Calculations on LiRuPdIn (space group F-43m) with hybrid DFT (HSE06) yield an E_f of -0.20 eV atom⁻¹.